Zr₃P₄ (I-43d)
functional: DFT-HSE06
calculated band gap: 0.00 eV